First-principles data

* adsorbate-free rutile-type TiO2(110), reaction Ti* + iPrOH(g) → Ti(OiPr)* + H* (on O) at a top Ti atom (originally bonded to 5 O), surface area of 1.15 nm² per cell: rev-vdW-DF2//r2SCAN+rVV10 (remark: not checked against measurements; sensitive to the slab's thickness) energy change on ligand uptake -1.47 eV
* silver interstitial in amorphous GeSe2, q = +1, mean over supercells: r²SCAN (remark: a learned potential made the glass) Bader charge on the silver (Ag) atom at the migration transition state 0.41 e, total spin moment at the transition state (TS) of the hop 0.0 Bohr magnetons, first-neighbor distance of Ag at the saddle point for migration 2.63 Å, transition-state strain energy of the glass matrix for migration 0.20 eV
* clean θ-TaN(0001) slab terminated in Ta, ordered monolayer of the amine C10H6F17N (R-NH2 → RNH2*, R = 1H,1H,2H,2H-perfluorodecyl), surface density 3.84 molecules per nm², 2 in each cell: BEEF-vdW on rev-vdW-DF2 geometries (remark: this kind of calculation missed its lab check; such changes were mostly too negative) work function change upon coating -0.96 eV
* initially bare monoclinic WO3(001), after adsorbing 5.5 HCl per nm², 1.08 nm² cell: r2SCAN+rVV10 (remark: from a provisional projection) mean ICOHP per Cl–W bond, added Cl with 1 W neighbours -3.99 eV, mean ICOBI per Cl–W bond, added Cl with 1 W neighbours 0.64
* reactant complex (RC) for Ga(CH3)3 + (CH3)3CNH2 → Ga((CH3)3CNH)(CH3)2 + CH4 (protolysis, gas phase), spin singlet: ωB97X-D3(BJ) d(Ga–C) for the bond broken by the reaction 2.00 Å, MBO(Ga–C) for the bond broken during the reaction 1.00, d(H–N) for the bond broken by the reaction 1.02 Å, MBO(H–N) for the bond broken during the reaction 0.96, Ga–N separation for the bond created by the reaction 2.18 Å, MBO of the Ga–N bond that forms in the reaction 0.37
* aqueous cleavage of the Si-Si bond of Si(OH)-Si at a corner of a ten-atom cage cut from silicon and capped with H, as on a (111) face (a cluster model of silicon) by water (helped by H3PO4), 1 M etchant, 3 more waters treated explicitly, associative channel: PBE0-D3(BJ)/SMD//B3LYP-D4 (remark: this method missed its lab check; the change with temperature is unreliable) common logarithm of the transition-state theory (TST) rate per bond per second in 1 molar etchant at 80 °C -3.3, common logarithm of the transition-state theory (TST) rate per bond per second in 1 molar etchant at 160 °C -2.2
* dried amorphous SiO2 surface with strained, exposed Si and a free OH density of 1.4 nm⁻², C atom (in C4H12NSi; bonded to 3 H and C; one of 2 alike) of reacted SiH2(NEt2)2 (split into C4H12NSi (on O) and C4H10N (on Si)), adsorption density 0.69 nm⁻²: r2SCAN ΔSCF on r2SCAN+rVV10 geometries (remark: not checked against measurements; one small patch, and a learned potential made the glass; the surface is metastable, as it has a lower form; other products may be lower) C 1s chemical shift with respect to C bonded to 3 H and C in BDEAS vapor 0.29 eV
* a free-standing (10-10) film of 4 cation layers cut from hexagonal (P-3m1) La2O3, indexed on a 3.9 × 3.9 × 6.1 Å cell, 2×1 cell, with 2 HF taken up on each face per 48 Å² cell: PBEsol on r2SCAN+rVV10 geometries (remark: not checked against measurements; sensitive to the arrangement of H) unsigned vacuum potential jump ΔV_vac between opposite faces 0.01 eV
* short-circuited TiB2(0001)/Pca2_1-Hf0.5Zr0.5O2(001)/TiB2(0001) heterostructure with each electrode terminated by its Ti plane, 8 cation planes thick, ordered alloy, AlB2-type TiB2 strained to fit the film, abrupt single-domain model, polarization counted from cubic fluorite, polarized from bottom to top, with one O moved from the film's outermost layer into the electrode at the top interface, one per 79 Å², neutral cell, planes counted from the interface that the polarization points away from: r2SCAN+rVV10 (remark: not checked against measurements) shift of the local bands in cation layer 1 caused by the defect, measured from the Fermi energy 0.02 eV, shift of the local bands in cation layer 2 caused by the defect, measured from the Fermi energy 0.05 eV, shift of the local bands in cation layer 3 caused by the defect, measured from the Fermi energy 0.07 eV, shift of the local bands in cation layer 4 caused by the defect, measured from the Fermi energy 0.10 eV, shift of the local bands in cation layer 5 caused by the defect, measured from the Fermi energy 0.13 eV, shift of the local bands in cation layer 6 caused by the defect, measured from the Fermi energy 0.22 eV
* MFM capacitor at 0 V (ferroelectric: tetragonal P4mm KNbO3 (001), both electrodes: Au (001)), 16 cation planes, NbO2-terminated bottom and KO-terminated top, fcc Au electrodes strained to the film, abrupt single-domain model, P up after spontaneous switching from P down, planes numbered from the bottom interface: r2SCAN+rVV10 (remark: not checked against measurements) mean QTAIM charge of the cations in cation plane 1 2.76 e, mean QTAIM charge of the cations in cation plane 2 0.84 e, mean QTAIM charge of the cations in cation plane 3 2.84 e, mean QTAIM charge of the cations in cation plane 4 0.84 e, mean QTAIM charge of the cations in cation plane 5 2.84 e, mean QTAIM charge of the cations in cation plane 6 0.84 e
* cubic Y2O3 (space group Ia-3), Ni-on-Y substitution, Y sublattice position coordinated by 6 O atoms, mean separation 2.28 Å, total spin magnetization 1 μB (charge state 0), 2 μB (charge state -1): DD-r2SCAN mass-weighted structural difference ΔQ = (Σ mi ΔR_i²)^½ between charge states 0 and -1 2.57 amu^½ Å, maximum atomic displacement between charge states 0 and -1 0.24 Å
* non-crystalline In–Ga–Zn oxide with [In]:[Ga]:[Zn] = 10:1:1, O atom (bonded to 2 In, 1 Ga and 1 Zn; 3.37 Å from the defect) at an O vacancy (charge 0; the missing O was bonded to 3 In and 1 Ga; nearest metals Ga at 1.5 Å, In at 2.2 Å, In at 2.2 Å, In at 2.8 Å and In at 3.6 Å): LAK on r2SCAN geometries (remark: such values missed their lab check; a learned potential made the glass; the structure isn't a minimum in HSE06; includes a lasting rearrangement of the glass) nuclear quadrupole coupling constant C_Q of ¹⁷O 1.74 MHz
* aqueous-phase reaction of F⁻ with Si(SiH3)(OH)2-SiH3 (Si cluster model) that breaks the Si-Si bond, no further explicit waters, etchant at 1 mol/L, associative path: PBE0-D3(BJ)/SMD//B3LYP-D4 (remark: this method missed its lab check; with so few waters the barrier may be far off) largest free energy barrier at 25 °C measured from the reactants or any preceding minimum 25.5 kJ mol⁻¹, common logarithm of the transition-state theory (TST) rate per bond per second in 1 molar etchant at 25 °C 8.3
* second transition state in the aqueous cleavage of the Si-N bond of Si(OH)3-NHSi(NH2)3 (a cluster model of silicon nitride) by acid hydrolysis with H3O⁺, 3 further explicit waters, etchant at 1 mol/L, associative path; at this point: H transfer: B3LYP-D4/C-PCM Si–N(leaving group) distance 2.034 Å, magnitude of the unstable-mode frequency 524 cm^-1
* oxygen interstitial defect in amorphous In-Ga-Zn oxide of metal composition In:Ga:Zn = 5:1:6, avg. over sites: DD-PBE0 (remark: a learned potential made the glass; not checked against measurements; it may sooner change its charge at some sites; a lower hop is often missed) lowest single-hop barrier (charge -2, the spare oxide ion moves on) 0.77 eV
* non-crystalline In–Ga–Zn oxide with [In]:[Ga]:[Zn] = 2:1:2, O atom (neighbours Ga at 1.89 Å (which has 4 O), Ga at 1.90 Å (5 O), In at 2.33 Å (6 O), In at 2.48 Å (6 O)), quenched sample no. 7, free of defects, convolved with a 1 eV broadening function, energies calibrated on the observed peak of ZnO: r2SCAN with half a core hole (remark: such values missed their lab check; a learned potential made the glass) O K-edge XANES onset energy at σ = 0.25 Mb 532.40 eV, spectral centroid Ec of the oxygen K-edge absorption in the range 528 to 548 eV 538.61 eV, O K-edge XAS peak position (1st of 2 peaks) 534.8 eV, E_peak (O K-edge XAS, 2nd of 2 peaks) 538.1 eV
* non-crystalline In–Ga–Zn oxide with [In]:[Ga]:[Zn] = 1:1:4, Zn atom (neighbours O at 1.92, 1.93, 1.97 and 1.99 Å; nearest metal Zn at 2.90 Å; 2.46 Å from the defect) at interstitial H (charge +1; as a hydroxyl; nearest metals Zn at 2.4 Å, Zn at 2.5 Å, Zn at 2.5 Å, Zn at 2.7 Å and In at 3.2 Å): HSE06 on r2SCAN geometries (remark: such values missed their lab check; a learned potential made the glass) C_Q (e²qQ/h) of ⁶⁷Zn 15.3 MHz, electric field gradient asymmetry parameter 0.83
* CH3F adsorbed on the (10-11) facet of Ni2Al3 with Al as the terminating layer: rev-vdW-DF2 zero-point energy change on adsorption (ΔZPE) 0.03 eV, sum of net atomic Bader charges over the adsorbate -0.11 e, work function shift on adsorption at 1 adsorbate per 1.21 nm² -0.65 eV, ω_max of the adsorbate (harmonic) 3086 cm^-1
* decomposition of HCOOH* to HCOO* + H* over Rh(211) in the presence of coadsorbed cyclopentadienyl (Cp) at 1.7 nm⁻², in-plane cell area 1.78 nm²: r2SCAN+rVV10//rev-vdW-DF2 (remark: the same calculation in rev-vdW-DF2 missed its lab check on clean surfaces' barriers; the search may have missed a lower arrangement of the layer; the slab's lower magnetic state isn't used; the clean surface's cell may differ in width) ΔEa,app (covered − clean), with gas-phase reference states -0.03 eV
* non-crystalline In-Ga oxide of metal composition In:Ga = 1:2, O atom (bonded to 3 Ga; 3.89 Å from the defect) at an O vacancy with one H 3.6 Å away (charge -1; as H on metal; the missing O was bonded to 1 In and 2 Ga; the metals nearest to the vacant site are In at 1.5 Å, Ga at 1.7 Å, In at 2.5 Å, Ga at 3.0 Å and Ga at 3.3 Å): HSE06 on r2SCAN geometries (remark: such values missed their lab check; a learned potential made the glass; metals trap two of the electrons, and in HSE06 such forms are almost never as stable as charge +1) nuclear quadrupole coupling constant C_Q of ¹⁷O 6.02 MHz
* ZnO (P63mc) with V on 1.39% of the Zn sites (5.9×10²⁰ cm⁻³), periodic array of neutral dopants, at the undoped r2SCAN lattice, no spin-orbit coupling: LAK on r2SCAN geometries (remark: not checked against measurements) minority-channel V d-level centroid in the conduction band, E − E_VBM 4.70 eV, minority-spin V d resonant band minimum in the conduction band relative to the VBM 4.37 eV, upper edge of the minority-spin vanadium d level in the conduction band above the valence-band maximum 4.95 eV, occupancy of the minority-spin V d level in the conduction band 0.0 %, V character of the minority-spin V d resonance in the conduction band 62 %
* non-crystalline In–Ga–Zn oxide with [In]:[Ga]:[Zn] = 1:4:1, Ga atom (bonded to 4 O at 1.78 to 1.93 Å), undefected host, quenched structure no. 5: LAK on r2SCAN geometries (remark: such values missed their lab check; a learned potential made the glass) C_Q (e²qQ/h) of ⁷¹Ga -24.0 MHz
* Ge, N-C pair (N_Ge–C_Ge), N↑ − N↓ equivalent to 0 μB at q = -1 and 1 μB at q = -2, higher-lying local minimum at q = -1: r²SCAN (remark: it has rearranged away from the named sites; one charge is never the lowest (negative U); depends on the cell's size; such barriers missed their lab check, and real ones can be far lower) ΔEb for electron capture, q = -1 (classical, from potential energy curves along the configuration coordinate) 0.09 eV, Marcus barrier for electron capture in charge state -1 0.20 eV
* non-crystalline Ga-Zn oxide of metal composition Ga:Zn = 1:2, Ga atom (bonded to 4 O; 3.61 Å from the defect) at an O vacancy with one H 3.8 Å away (charge -1; as H on metal; the missing O was bonded to 2 Ga and 1 Zn; the metals nearest to the vacant site are Zn at 1.7 Å, Ga at 1.8 Å, Zn at 2.1 Å, Zn at 2.4 Å and Zn at 2.8 Å): LAK on r2SCAN geometries (remark: such values missed their lab check; a learned potential made the glass; metals trap two of the electrons, and in HSE06 such forms are almost never as stable as charge +1) C_Q (e²qQ/h) of ⁷¹Ga -11.4 MHz
* clean iridium (111) surface, ordered monolayer of the thiol C6HF5S (R-SH → RS* + ½ H2, R = pentafluorophenyl), surface density 2.62 molecules per nm², 1 in each cell: rev-vdW-DF2 (remark: a ring has leant over, and binds through its carbons) mean number of adsorbate–substrate bonds 6 per molecule, average C(molecule)–Ir(surface) bond distance 2.14 Å, average S(molecule)–Ir(surface) bond distance 2.55 Å
* MoO2Br2(ads) → MoOBr2(ads) + O(ads) on Mo(321) at a Si precoverage of 5.4 nm⁻², in-plane cell area 1.11 nm²: harmonic transition-state theory on RPBE//rev-vdW-DF2 (remark: it may split as it lands; may be too fast, as any rise to the separated fragments isn't counted) log10(k1/s⁻¹), forward step, T = 200 °C 8.7, log10(k1/s⁻¹), forward step, T = 300 °C 9.4, log10(k1/s⁻¹), forward step, T = 400 °C 9.9
* N_O in amorphous Ga-Zn oxide (Ga:Zn = 2:1), 7-site average, replaced O surrounded by 2 Ga and 1 Zn: HSE (remark: a learned potential made the glass; not checked against measurements, and a related check on crystals missed; a single hole may be bound too weakly) (0/+) CTL below the CBM 1.53 eV, (-/0) CTL below the CBM 1.15 eV, (0/+) CTL above the VBM 1.61 eV, (-/0) CTL above the VBM 1.99 eV
* adlayer of Cp on Al/Cu-terminated η2-CuAl(001) (axes b < c < a), in-plane cell area 1.23 nm²: RPBE//rev-vdW-DF2 (remark: not checked against measurements) ΔEf per adsorbate at 0.8 nm^-2 vs. CH4(g) and H2(g), mean 6.16 eV, ΔEf per adsorbate at 1.6 nm^-2 vs. CH4(g) and H2(g), mean 6.26 eV, ΔEf per adsorbate at 2.4 nm^-2 vs. CH4(g) and H2(g), mean 6.30 eV, ΔEf per adsorbate at 3.2 nm^-2 vs. CH4(g) and H2(g), mean 6.55 eV, ΔEf per adsorbate at 4.1 nm^-2 vs. CH4(g) and H2(g), mean 6.92 eV, ΔEf per adsorbate at 4.9 nm^-2 vs. CH4(g) and H2(g), mean 7.24 eV
* AlH(CH3) adsorbed on the mixed aluminum/scandium-terminated (111) face of Al3Sc already covered with 8.6 chlorine atoms per square nanometer, in-plane cell area 1.16 nm²: optB88-vdW//rev-vdW-DF2 (remark: the same calculation in rev-vdW-DF2 missed its lab check on clean surfaces; an adsorbed state may be short-lived; it binds differently on the clean surface) adsorption energy penalty vs. the clean surface (positive = weaker binding) 0.17 eV
* GaAs, W in an interstitial position, charge +1, spin 1/2, about C3v symmetry, nucleus: As with 4 Ga at 2.48 to 2.59 Å and 1 W at 2.78 Å, 2.78 Å from the atom with the most spin, mean of 3 alike: PBEsol on HSE06 geometries ⁷⁵As NQCC 29.6 MHz, Voronoi atomic spin population ρ 0.053 electrons
* monoclinic HfO2 (space group P21/c), Ti-Sc pair (Ti_Hf–Sc_Hf), charge 0, spin 1/2, about C1 symmetry, nucleus: Hf with 7 O at 2.03 to 2.22 Å, 2.15 Å from the atom with the most spin: PBEsol on HSE06 geometries (remark: a lower, rearranged state exists; the isotropic part lacks core polarization) ¹⁷⁷Hf isotropic hyperfine parameter a_iso -12.3 MHz, ¹⁷⁷Hf anisotropic hyperfine parameter b (A∥ = a + 2b) -0.32 MHz
* cleavage of the Ge-H bond of Ge(GeH3)3-H (a cluster model of germanium) by HF2⁻ with NH4⁺ in aqueous solution, with 3 extra waters treated explicitly, 1 mol L⁻¹ preassembled etchant, direct pathway involving no adduct: ωB97M-V/SMD//B3LYP-D4 (remark: this method missed its lab check; the change with temperature is unreliable; ωB97M-V's barriers for Ge and SiGe are far above those from measured etch rates) largest free energy barrier at 80 °C measured from the reactants or any preceding minimum 142.2 kJ mol⁻¹, log10 of the per-bond transition state theory rate in s⁻¹ at 80 °C with 1 M preformed etchant complex -8.2